Within transition-state theory on rev-vdW-DF2//r2SCAN+rVV10, the reaction C6H6N* + NH3 → aniline + NH2* at a full inhibitor layer of aniline (bound by aniline → C6H6N* + ½ H2; 2.0 per nm²) on bare W(110) (1.48 nm² cell, gas at 10 Pa) (remark: r2SCAN+rVV10 missed its lab check on layers' densities and losses; a higher saddle may lie on the way; the reference surface relaxed to a lower form) is found to have an Arrhenius activation energy for reaction from the adsorbed state (250 °C) of 0.51 eV, a decadic logarithm of the rate coefficient in s⁻¹ for reaction out of the adsorbed state at 250 °C of 7.0, a log10 of the reverse rate constant in s⁻¹ at 250 °C of 12.9 and a log10 of the reactive sticking probability at 250 °C of -13.3.
Within r2SCAN ΔSCF on r2SCAN+rVV10 geometries, an N atom (bonded to 2 C and Si, and to Ga of the surface) of intact adsorbed SiH(NMe2)3 on am-InGaZnO4 with a surface OH concentration of 6.9 per nm² (surface concentration Γ = 0.86 nm⁻²) (remark: its lab check passed, but had no case like this; one small patch, and a learned potential made the glass; the surface is metastable, as it has a lower form; at best metastable, as a reacted form is lower) is found to have a N 1s core-level binding energy (CLBE, from the surface's pre-adsorption vacuum level, aligned to one measured peak) of 404.10 eV.
Within r2SCAN+rVV10, polar orthorhombic (Pca21) Hf0.5Zr0.5O2 with Ce on 6.25% of the cation sites (film orientation (111), biaxial strain +1%, alloy model: one Hf15Zr15Ce2O64 SQS, domain state: single, tensor axes: 1 = long axis, 3 = P direction from the fluorite reference) (remark: not checked against measurements) is found to have an elastic stiffness C44 of 87 GPa, an elastic stiffness C55 of 81 GPa and an elastic stiffness C66 of 119 GPa.
A Ba_Ce center in ceria (CeO2) (#225) was studied in HSE06, where its dNN(Ba–O) at q = +2 equals 2.56 Å, its distance of the Ba atom from the lattice site, charge +2 equals 0.07 Å, its dNN(Ba–O) at q = 0 equals 2.56 Å, its distance of the Ba atom from the lattice site, charge 0 equals 0.12 Å, its dNN(Ba–O) at q = -2 equals 2.59 Å and its distance of the Ba atom from the lattice site, charge -2 equals 0.00 Å.
the gas-phase ligand exchange BCl3 + SiH(CH3)3 → BHCl2 + SiCl(CH3)3 was studied in ωB97X-D3(BJ), where its reacting B-Cl bond length in reactant 1 equals 1.74 Å, its Mayer's bond order for the reacting boron-chlorine bond in the first-listed reactant equals 1.33, its Hirshfeld atomic charge on boron in reactant 1 equals 0.16 e, its separation between the Si and H atoms of the second reactant's reacting bond equals 1.49 Å, its Mayer bond order of the second reactant's reacting silicon–hydrogen bond equals 0.94 and its net atomic charge of Si in the second reactant from Hirshfeld analysis equals 0.36 e.
Si on Zn's site with added H (charge +3; 2.3 Å into the amorphous InGaZn4O7 from the interface; nearest its centre are O at 1.6 Å, Zn at 1.9 Å and Zn at 2.1 Å) in a stack of amorphous Al2O3 on amorphous InGaZn4O7 was studied in PBEsol on HSE06 geometries (remark: atoms' shifts narrowly missed their lab check; one small model of the interface; includes a wider rearrangement of the stack), where its initial-state O 1s binding energy shift due to the defect, for a single atom 3.7 Å from the defect centre equals 1.50 eV, its initial-state Zn 2p binding energy shift due to the defect, for a single atom 4.2 Å from the defect centre equals 0.55 eV, its initial-state O 1s binding energy shift due to the defect, for a single atom 4.3 Å from the defect centre equals 0.43 eV, its initial-state In 3d binding energy shift due to the defect, for a single atom 4.8 Å from the defect centre equals 0.80 eV and its initial-state O 1s binding energy shift due to the defect, for a single atom 4.9 Å from the defect centre equals 0.58 eV.
Within RPBE ΔSCF on r2SCAN+rVV10 geometries, a surface Ru atom (bonded to H and 9 Ru, and to C of the adsorbate; level with the adsorbate-free surface's top heavy atom; one of 2 alike) beside reacted SiMe3F (split into C2H6FSi (on Ru) and CH3 (on Ru)) on bare (0001)-oriented ruthenium surface (surface concentration Γ = 0.99 nm⁻²) (remark: its lab check passed, but had no case like this; other products may be lower) is found to have a Ru 3d5/2 binding energy (referenced to the Fermi level, calibrated to one measured line) of 279.78 eV and a Ru 3d5/2 BE shift from the substrate signal of -0.21 eV.
Within transition-state theory on rev-vdW-DF2//r2SCAN+rVV10, the reaction Ru(dmbd)(CO)3 → Ru(dmbd)(CO)2* + CO (Ru(dmbd)(CO)3 = tricarbonyl(2,3-dimethylbutadiene)ruthenium) on amorphous HfO2 film surface with an areal OH density of 6.7/nm² (10 Pa gas pressure, 1.19 nm² cell) (remark: this method missed its lab check on sticking probabilities; one patch of a glass that a learned potential made; other bonds change too; the saddle may be that of another motion) is found to have an Arrhenius activation energy for reaction from the adsorbed state (250 °C) of 1.76 eV, a decadic logarithm of the rate coefficient in s⁻¹ for reaction out of the adsorbed state at 250 °C of -3.8, a log10 of the reverse rate constant in s⁻¹ at 250 °C of 9.1 and a log10 of the reactive sticking probability at 250 °C of -14.9.
Within HSE06-D3(BJ)//r2SCAN+rVV10, the reaction O-H* + Hf(MeCp)2Me(OMe) → O-Hf(MeCp)2(OMe)* + CH4 (Hf(MeCp)2Me(OMe) = methoxo(methyl)bis(methylcyclopentadienyl)hafnium) at a full inhibitor layer of trimethoxy(propyl)silane (bound by Si(nPr)(OMe)3 + H* → SiC5H13O2* + CH4O; 2.8 per nm²), less one molecule per cell, on amorphous SiO2 with 4.1 OH per nm² (1.45 nm² cell) (remark: not checked against measurements; an unconfirmed saddle; one patch of a glass that a learned potential made; the slab has a lower form) is found to have a transition-state energy relative to the separated reactants of 0.38 eV, an ETS − EIS, with the adsorbed state as initial state (IS) of 1.28 eV and a change in transition-state energy on inhibition, inhibited minus uninhibited, most favourable site on each surface of 1.18 eV.
Within r2SCAN, N on Si's site next to interstitial O in diamond cubic Si (Fd-3m) (in its lowest form at each charge) is found to have an Ω_rel for q = +1 with EF at the valence-band maximum of -14.8 Å3, a relaxation volume ΔV_rel of the +1 charge state, Fermi energy at the conduction band edge of -17.6 Å3, a biaxial strain coefficient of the defect formation energy ((001) plane, tensile positive), lowest value over all orientations, charge state +1, Fermi energy at the valence-band edge of 104 meV/%, a biaxial strain coefficient of the defect formation energy ((001) plane, tensile positive), highest value over all orientations, charge state +1, Fermi energy at the valence-band edge of 118 meV/%, a strain derivative of the defect formation energy for uniaxial stress along [110] (tensile strain positive), charge state +1, EF at the VBM, minimum over defect orientations of 8 meV/% and a max ∂E_form/∂ε for [110] uniaxial stress, tension positive, maximum taken over orientations, charge state q = +1, εF = VBM of 103 meV/%.
Within ωB97M-V/SMD//B3LYP-D4 with no outer waters, the aqueous complexation reaction [Al(H2O)6]³⁺ + C2F3O2⁻ = [Al(C2F3O2)(H2O)5]²⁺ + H2O (ligand, in any protonation state: trifluoroacetate) (remark: this method missed its lab check; the method's mean absolute error on like measurements is 8.1 log units) is found to have a log K for binding at 25 °C of 6.6 and a ΔrG⦵(25 °C) of -37.5 kJ mol⁻¹.
flake-C13 adsorbed on Mo(321) (flake-C13: three fused rings of six bare carbon atoms, around one that they share) was studied in rev-vdW-DF2, where its closest C(ads)–Mo(surf) contact equals 2.04 Å and its r_max(C–C), adsorbate-internal bonds equals 1.47 Å.
Within LAK with a full core hole on r2SCAN geometries, an O atom (neighbours Ga at 1.83 Å (which has 4 O), Zn at 1.96 Å (5 O), In at 2.14 Å (5 O)) in amorphous In-Ga-Zn oxide (In:Ga:Zn = 1:2:1) (defect-free, quenched sample 3, 1 eV broadening, energy scale calibrated to ZnO's measured peak) (remark: not checked against measurements; a learned potential made the glass) is found to have a cross section at the 1st of 4 maxima in the O K-edge NEXAFS spectrum of 1.03 Mb, an O K-edge XAS peak cross-section (peak 2 of 4) of 0.89 Mb, an O K-edge absorption cross section at the 3rd of 4 peaks of 0.71 Mb and an absolute height of the 4th of 4 oxygen K-edge XAS peaks of 0.43 Mb.
Within ωB97X-D3(BJ), the transition state for the gas-phase ligand-exchange reaction IrF6 + TiCl4 → IrClF5 + TiCl3F (quartet path) is found to have an absolute value of the imaginary frequency of 89 cm-1, a F–Ti distance for the extra bond between the two reactants of 2.32 Å, a Mayer bond index of the additional F–Ti bond joining the two reactants of 0.21, a net Hirshfeld charge on the first reactant moiety of -0.11 e and a Nα − Nβ on the first reactant fragment of 2.00.
Within rev-vdW-DF2, the reaction CH3NC(CH3)O* → CH3C(O)NCH2* + H* on Rh(111) (remark: this method missed its lab check) is found to have a forward activation barrier from the adsorbed reactant of 0.64 eV.
Within r2SCAN+rVV10//rev-vdW-DF2, the elementary step CHOH* → CH* + OH* on θ-CuAl2(001) with Al termination (remark: not checked against measurements) is found to have a surface reaction energy ΔE, each adsorbate in its own cell of -1.81 eV.
A Fe_Ga center in beta-Ga2O3 (#12) (octahedral Ga site, charge +2, 3 unpaired electrons, no free-carrier scattering, 1e20 defects/cm³) was studied in HSE06 (partly with r2SCAN force constants) + T-matrix and Boltzmann transport (remark: the same calculation in r2SCAN missed its lab check on dopants that give free carriers; the defect's scattering is probably a little low; leaves out scattering by the defect's spin or reorientation; the change in the bonds probably reaches beyond the atoms calculated), where its avg. phonon-defect scattering rate (ΔIFC only, f = 1.5 THz) equals 2.7 ns⁻¹, its avg. phonon-defect scattering rate (ΔIFC only, f = 2 THz) equals 10 ns⁻¹, its avg. phonon-defect scattering rate (ΔIFC only, f = 3 THz) equals 38 ns⁻¹, its avg. phonon-defect scattering rate (ΔIFC only, f = 4 THz) equals 63 ns⁻¹ and its avg. phonon-defect scattering rate (ΔIFC only, f = 6 THz) equals 76 ns⁻¹.
Within r2SCAN+rVV10, Si0.5Ge0.5(100)-(2×1), one Cl per dimer atom, with 6.5 Cl per nm² then replaced by F (simulation cell with a 1.23 nm² cross-section parallel to the surface) (remark: a rebuilt layer, which a real surface needn't reach; one random arrangement of the alloy) is found to have a mean Bader charge before modification of surface Si bonded to 2 F of the added atoms of 0.89 e, a ⟨d⟩ before modification (intact back bonds to Ge and Si, surface Si receiving 2 added F) of 2.364 Å and an avg. length of intact Si–Ge/Si–Si back bonds, after modification, surface Si with 2 added F of 2.354 Å.
Within r2SCAN+rVV10, a free-standing (101) film of 8 cation layers cut from polar orthorhombic (Pca21) ZrO2 (polar axis c, with 3 HF taken up on each face per 37 Å² cell) (remark: not checked against measurements; it may have no barrier to the lower form; only metastable) is found to have an average cation–OH bond length for 3-fold coordinated OH on the negative polar surface of 2.36 Å, a mean Bader charge on OH bonded to 3 cations at the negative polar face of -0.69 e, an avg. H2O–cation bond length (H2O bound to 1 cation, negative polar face) of 2.31 Å and an average Bader charge of H2O coordinated to 1 cation on the negatively polarized surface of 0.04 e.
bond cleavage in isolated YCl⁻ to give Y + Cl⁻ was studied in ωB97M-V//ωB97X-D3(BJ) (remark: not checked against measurements; an atom's spin-orbit lowering may be too small), where its dissociation energy (T = 0 K) equals 2.14 eV.
Within RPBE//rev-vdW-DF2, CH3CHNHCH3 adsorbed on Ir(111) (remark: the same calculation in rev-vdW-DF2 missed its lab check) is found to have a reaction energy to form it from the gases CH4, NH3 and H2 of 2.71 eV.
a Ge dangling bond backed by two O and one Ge near the GeO2/Ge(001) interface (model 2) (1.1 Å into the amorphous GeO2 from interface 1, total charge 0, reaction: Ge• + H2 → Ge-H + H) was studied in r2SCAN+rVV10 + transition-state theory with a kT/h prefactor (remark: one path at one site in one model; not checked against measurements), where its log₁₀ of the forward reaction rate (s⁻¹) including zero-point energy at 125 °C equals -2.4 and its log₁₀ of the forward reaction rate (s⁻¹) including zero-point energy at 400 °C equals 4.1.
Within HSE06 + Boltzmann transport with a constant relaxation time, Cu2LuSi2 (#139) (at the r2SCAN equilibrium geometry) (remark: the same calculation in r2SCAN missed its lab check on Hall coefficients for a constant mean free path) is found to have an ordinary low-field Hall coefficient RH for B ∥ a at 295 K (negative for electrons) of 1.22 ×10⁻¹⁰ m³/C, an ordinary Hall coefficient R0 in the low-field limit (T = 295 K, H ∥ c, negative for electrons) of 0.082 ×10⁻¹⁰ m³/C and an orientation-averaged normal Hall coefficient at 295 K (low field, negative for n-type conduction) of 0.839 ×10⁻¹⁰ m³/C.
Within transition-state theory on ωB97M-V//r2SCAN+rVV10, tetrakis(dimethylamido)hafnium adsorbed on OH- and NH-terminated β-Si3N4(0001) (6.0 OH/nm², 6.0 NH/nm²) (cell footprint 1.50 nm²) (remark: not checked against measurements; the slab has a lower form) is found to have an Arrhenius desorption activation energy of the intact molecule at 250 °C of 0.96 eV, a log10 of the first-order rate constant for molecular desorption in s⁻¹ at 150 °C of 9.2, a log10 of the first-order rate constant for molecular desorption in s⁻¹ at 250 °C of 11.4 and a log10 of the first-order rate constant for molecular desorption in s⁻¹ at 350 °C of 12.8.